DFT results

Calculations on In3AlAsP3 (space group Pmm2) with HSE06 hybrid DFT yield a theoretical band gap of 1.68 eV.